DFT results

Crystal  System  Theory  Remark  Log10 of the uptake rate on Mo(110) over that on InGaZnO4 (150 °C)  Log10 of the uptake rate on Mo(110) over that on InGaZnO4 (250 °C)  Log10 of the uptake rate on Mo(110) over that on InGaZnO4 (350 °C)
bare Mo(110) versus amorphous InGaZnO4 with 6.9 OH per nm²  initial uptake of Mo(CO)6 with no inhibitor, precursor at 10 Pa  transition-state theory on optB88-vdW//r2SCAN+rVV10 (no better than guessing on published processes)  r2SCAN+rVV10 missed its lab check on sticking probabilities; first steps on ideal surfaces, not a film's selectivity; one patch of a glass that a learned potential made; the slab has a lower form; this approach missed its lab check on selectivity; uptake on Mo(110) may be too high  7.9  7.2  6.7